CdGa2GeO6 (C2/c), (001) facet, 10.5 Å thin film
functional: HSE
remark: doubtful: it includes the strain energy of another functional's geometry
surface energy: 0.96 J/m²

MgZr6Bi2 (P-62m), (10-10) facet, 13.5 Å thin film
functional: HSE
remark: doubtful: it includes the strain energy of another functional's geometry
surface energy: 1.49 J/m²

AgCd2AlO4 (I-42m), (100) surface, 12.6 Å film
functional: MACE-MPA-0 (machine-learned potential)
surface energy: 1.02 J/m²

HfAs (Cmcm), (001) surface, 4.4 Å film
functional: PET-MAD-S 1.6 (machine-learned potential)
surface energy: 1.39 J/m²

Rb3AuSn4 (Pmmn), (100) facet, 7.1 Å thin film
functional: HSE
surface energy: 0.20 J/m²

WAg (Cmme), (100) surface, 4.7 Å film
functional: EAM (force field)
surface energy: 1.86 J/m²

Cs2BaI4 (C2/m), (010) surface, 7.6 Å film
functional: r²SCAN
surface energy: 0.23 J/m²

ZrTa5Nb4 (P4/mmm), (110) facet, 9.3 Å thin film
functional: r²SCAN
surface energy: 2.23 J/m²

MgLa2 (Cmcm), (001) surface, 14.3 Å film
functional: r²SCAN
remark: doubtful: the cells may differ in a second way, such as a distortion that only some of them made, so their differences needn't come from the stated change
surface energy: 0.79 J/m²

Pb4S2SeTe (R-3m), (10-10) surface, 5.0 Å film
functional: r²SCAN
surface energy: 0.29 J/m²

Sc2PdAg (P4/mmm), (110) surface, 11.7 Å film
functional: r2SCAN+D3(BJ)-ATM
surface energy: 1.41 J/m²

KAuO2 (Cmcm), (100) surface, 6.5 Å film
functional: PET-OMat-S (machine-learned potential)
surface energy: 0.19 J/m²

Cu2HgGeS2Te2 (Fmm2), (110) facet, 8.7 Å thin film
functional: SG4
remark: doubtful: it includes the strain energy of another functional's geometry
surface energy: 0.40 J/m²

BaMg2S3 (Immm), (010) surface, 12.9 Å film
functional: GGA-PBEsol
surface energy: 0.48 J/m²

ScInAl2N4 (P3m1), (11-20) facet, 6.6 Å thin film
functional: GGA-PBEsol
surface energy: 1.52 J/m²

Sc4ZrRh5 (P4/mmm), (101) facet, 12.4 Å thin film
functional: r2SCAN+SOC
remark: doubtful: it includes the strain energy of another functional's geometry
surface energy: 2.14 J/m²

Zr3RhN (Cmcm), (110) facet, 9.4 Å thin film
functional: r2SCAN+SOC
remark: doubtful: it includes the strain energy of another functional's geometry
surface energy: 2.07 J/m²

Y2PtTe (R-3m), (11-20) surface, 10.2 Å film
functional: HISS
remark: doubtful: it includes the strain energy of another functional's geometry
surface energy: 0.97 J/m²

Pt7Pd2 (P-31m), (0001) facet, 6.8 Å thin film
functional: GGA-PBEsol
surface energy: 1.82 J/m²

Al5S8 (F-43m), (001) surface, 14.7 Å film
functional: SevenNet-0 (machine-learned potential)
surface energy: 0.06 J/m²

Hf5Bi4 (I4/m), (001) facet, 3.8 Å thin film
functional: GGA-PBEsol
surface energy: 1.27 J/m²

Cs2MoO2S2 (C2/c), (001) facet, 4.4 Å thin film
functional: r²SCAN
surface energy: 0.14 J/m²

Sc2RuCo (Fm-3m), (110) facet, 8.8 Å thin film
functional: PET-OMat-S (machine-learned potential)
surface energy: 1.72 J/m²

YPd5Al2 (I4/mmm), (100) facet, 6.1 Å thin film
functional: BEEF-vdW
remark: doubtful: it includes the strain energy of another functional's geometry
surface energy: 1.46 J/m²